At the LAK on r2SCAN geometries level, an O atom (bonded to 1 In and 2 Zn; to 2 In and 2 Zn without the defect; 2.96 Å from the defect) at an O vacancy (charge +2; the missing O was bonded to 1 In, 1 Ga and 1 Zn; nearest metals Zn at 2.4 Å, Ga at 2.7 Å, In at 2.8 Å, Zn at 3.2 Å and Zn at 3.3 Å) in amorphous In-Ga-Zn-O (In:Ga:Zn = 5:1:6) (remark: such values missed their lab check; a learned potential made the glass) shows a C_Q(¹⁷O) of 3.35 MHz. At the HSE06 on r2SCAN geometries level, an O atom (bonded to 3 In and 1 Ga; 3.68 Å from the defect) at an O vacancy (charge 0; the missing O was bonded to 1 In and 2 Ga; nearest metals Ga at 1.4 Å, In at 1.9 Å, Ga at 2.0 Å, In at 3.5 Å and In at 3.6 Å) in amorphous In-Ga-Zn oxide (In:Ga:Zn = 4:1:1) (remark: such values missed their lab check; a learned potential made the glass) shows a C_Q(¹⁷O) of -1.60 MHz. According to HSE06 on r2SCAN geometries, an O atom (bonded to 2 Ga and 1 Zn; 3.20 Å from the defect) at interstitial H (charge -1; as H on metal; nearest metals Ga at 1.6 Å, In at 2.4 Å, Zn at 2.9 Å, Ga at 2.9 Å and Ga at 3.0 Å) in amorphous In-Ga-Zn oxide (In:Ga:Zn = 1:3:6) (remark: such values missed their lab check; a learned potential made the glass; usually not the lowest form at this charge) has a C_Q(¹⁷O) of 5.11 MHz. At the HSE06 on r2SCAN geometries level, an O atom (bonded to 3 In and 1 Zn; 3.51 Å from the defect) at an O vacancy (charge 0; the missing O was bonded to 2 In and 1 Zn; nearest metals In at 1.8 Å, In at 1.8 Å, Zn at 2.9 Å, Zn at 3.4 Å and Ga at 3.6 Å) in amorphous InGaZnO4 (remark: such values missed their lab check; a learned potential made the glass) shows a C_Q(¹⁷O) of 1.27 MHz. At the HSE06 on r2SCAN geometries level, an O atom (bonded to 3 In and 1 Zn; 3.32 Å from the defect) at an O vacancy holding one H (charge +1; as H on metal; the missing O was bonded to 1 Ga and 2 Zn; nearest metals Ga at 1.9 Å, Zn at 2.0 Å, Zn at 2.8 Å, Zn at 3.0 Å and Zn at 3.3 Å) in amorphous In-Ga-Zn-O (In:Ga:Zn = 2:1:1) (remark: such values missed their lab check; a learned potential made the glass) shows a C_Q(¹⁷O) of 4.49 MHz. According to r2SCAN with semicore states, an O atom (bonded to 1 In, 1 Ga and 1 Zn at 1.84 to 2.22 Å) in amorphous In-Ga-Zn-O (In:Ga:Zn = 4:2:3) (defect-free, quenched sample 1) (remark: such values missed their lab check; a learned potential made the glass) has a C_Q(¹⁷O) of 5.84 MHz. According to HSE06 on r2SCAN geometries, an O atom (bonded to 2 In and 1 Ga at 1.87 to 2.22 Å) in amorphous In-Ga-Zn-O (In:Ga:Zn = 10:1:1) (defect-free, quenched sample 1) (remark: such values missed their lab check; a learned potential made the glass) has a C_Q(¹⁷O) of 6.88 MHz. At the LAK on r2SCAN geometries level, an O atom (neighbours Ga at 1.85 Å (which has 4 O), Ga at 1.89 Å (5 O), Ga at 2.04 Å (5 O); 2.37 Å from the defect) at an O vacancy (charge +2; the missing O was bonded to 3 Ga; nearest metals Ga at 2.1 Å, Ga at 2.1 Å, Ga at 2.3 Å, Ga at 2.7 Å and Ga at 3.1 Å) in amorphous Ga2O3 (remark: such values missed their lab check; a learned potential made the glass) shows a C_Q(¹⁷O) of 6.31 MHz and an EFG tensor asymmetry of 0.40. At the r2SCAN level, an O atom (bonded to 1 In and 3 Zn; 3.54 Å from the defect) at interstitial H (charge -1; as a hydroxyl; nearest metals Zn at 2.4 Å, Zn at 2.6 Å, Zn at 2.6 Å, Ga at 2.7 Å and In at 2.7 Å) in amorphous In-Ga-Zn-O (In:Ga:Zn = 1:1:4) (remark: such values missed their lab check; a learned potential made the glass; the structure isn't a minimum in HSE06; it may ionize in a larger cell; metals trap two of the electrons, and in HSE06 such forms are almost never as stable as charge +1) shows a C_Q(¹⁷O) of -2.74 MHz and an EFG tensor asymmetry of 0.46. According to r2SCAN, an O atom (bonded to 3 In and 1 Zn at 1.93 to 2.27 Å) in amorphous In-Ga-Zn-O (In:Ga:Zn = 2:2:1) (defect-free, quenched sample 3) (remark: such values missed their lab check; a learned potential made the glass) has a C_Q(¹⁷O) of 1.50 MHz and an EFG tensor asymmetry of 0.40. According to HSE06 on r2SCAN geometries, an O atom (neighbours In at 2.02 Å (which has 6 O), In at 2.15 Å (7 O), In at 2.16 Å (5 O), In at 2.30 Å (4 O); 3.28 Å from the defect) at an O vacancy holding one H (charge -1; as H on metal; the missing O was bonded to 3 In and 1 Ga; nearest metals In at 2.0 Å, Ga at 2.1 Å, In at 2.2 Å, In at 2.4 Å and Ga at 3.2 Å) in amorphous ternary oxide containing indium and gallium in a mole ratio of 1 to 1 (remark: such values missed their lab check; a learned potential made the glass; it may ionize in a larger cell; metals trap two of the electrons, and in HSE06 such forms are almost never as stable as charge +1; the sign means little, as η is near 1) has a C_Q(¹⁷O) of 2.45 MHz and an EFG tensor asymmetry of 0.98. According to r2SCAN, an O atom (bonded to 1 In, 1 Ga and 2 Zn; to 1 In and 2 Zn without the defect; 3.63 Å from the defect) at interstitial H (charge +1; as a hydroxyl; nearest metals In at 2.5 Å, Zn at 2.5 Å, Zn at 2.5 Å, Ga at 2.7 Å and Ga at 3.0 Å) in amorphous In-Ga-Zn-O (In:Ga:Zn = 3:1:2) (remark: such values missed their lab check; a learned potential made the glass) has a C_Q(¹⁷O) of -3.35 MHz and an EFG tensor asymmetry of 0.80. According to r2SCAN with semicore states, an O atom (bonded to 1 Ga and 2 Zn at 1.86 to 1.91 Å) in amorphous In-Ga-Zn oxide (In:Ga:Zn = 1:3:2) (defect-free, quenched sample 4) (remark: such values missed their lab check; a learned potential made the glass) has a C_Q(¹⁷O) of 4.42 MHz. According to r2SCAN, an O atom (bonded to 1 In and 2 Ga; to 2 In and 2 Ga without the defect; 2.54 Å from the defect) at an O vacancy (charge +2; the missing O was bonded to 4 Ga; nearest metals Ga at 2.1 Å, Ga at 2.1 Å, Ga at 2.1 Å, Ga at 2.2 Å and Ga at 3.3 Å) in amorphous ternary oxide containing indium and gallium in a mole ratio of 1 to 2 (remark: such values missed their lab check; a learned potential made the glass; the sign means little, as η is near 1) has a C_Q(¹⁷O) of -3.93 MHz and an EFG tensor asymmetry of 0.94. According to r2SCAN, an O atom (bonded to 2 Ga and 1 Zn; 3.53 Å from the defect) at an O vacancy holding two H (charge +2; as one H on metal and a hydroxyl; the missing O was bonded to 3 Ga; nearest metals Ga at 1.6 Å, Ga at 2.0 Å, Ga at 2.7 Å, Ga at 3.4 Å and Ga at 3.4 Å) in amorphous Ga-Zn oxide (Ga:Zn = 2:1) (remark: such values missed their lab check; a learned potential made the glass; includes a lasting rearrangement of the glass) has a C_Q(¹⁷O) of 4.55 MHz and an EFG tensor asymmetry of 0.70. According to HSE06 on r2SCAN geometries, an O atom (bonded to 3 In and 1 Zn; 3.48 Å from the defect) at interstitial H (charge +1; as a hydroxyl; nearest metals Zn at 2.2 Å, Zn at 2.4 Å, Zn at 2.5 Å, In at 2.6 Å and In at 2.7 Å) in amorphous ternary oxide containing indium and zinc in a mole ratio of 1 to 1 (remark: such values missed their lab check; a learned potential made the glass; includes a lasting rearrangement of the glass) has a C_Q(¹⁷O) of -2.58 MHz. According to r2SCAN with semicore states, an O atom (bonded to 4 Zn at 1.93 to 2.06 Å) in amorphous ternary oxide containing gallium and zinc in a mole ratio of 1 to 5 (defect-free, quenched sample 1) (remark: such values missed their lab check; a learned potential made the glass) has a C_Q(¹⁷O) of 3.34 MHz. According to r2SCAN, an O atom (of a hydroxyl; neighbours Zn at 2.07 Å (which has 4 O), In at 2.19 Å (6 O), In at 2.29 Å (6 O); H at 0.987 Å; 0.99 Å from the defect) at interstitial H (charge -1; as a hydroxyl; nearest metals Zn at 2.4 Å, Zn at 2.4 Å, In at 2.7 Å, In at 2.7 Å and Ga at 2.7 Å) in amorphous In-Ga-Zn-O (In:Ga:Zn = 5:1:3) (remark: such values missed their lab check; a learned potential made the glass; it may ionize in a larger cell; metals trap two of the electrons, and in HSE06 such forms are almost never as stable as charge +1) has a C_Q(¹⁷O) of -4.74 MHz and an EFG tensor asymmetry of 0.56. According to HSE06 on r2SCAN geometries, an O atom (bonded to 4 In; to 5 In without the defect; 3.53 Å from the defect) at an O vacancy holding one H (charge +1; as H on metal; the missing O was bonded to 3 In and 1 Zn; nearest metals In at 2.0 Å, Zn at 2.5 Å, In at 2.6 Å, In at 2.8 Å and In at 3.0 Å) in amorphous ternary oxide containing indium and zinc in a mole ratio of 5 to 1 (remark: such values missed their lab check; a learned potential made the glass) has a C_Q(¹⁷O) of -1.90 MHz. At the r2SCAN level, an O atom (bonded to 2 In and 1 Ga; 2.78 Å from the defect) at interstitial H (charge +1; as a hydroxyl; nearest metals In at 2.4 Å, Ga at 2.6 Å, In at 2.7 Å, In at 2.9 Å and Ga at 3.2 Å) in amorphous ternary oxide containing indium and gallium in a mole ratio of 3 to 1 (remark: such values missed their lab check; a learned potential made the glass) shows a C_Q(¹⁷O) of 5.03 MHz and an EFG tensor asymmetry of 0.38.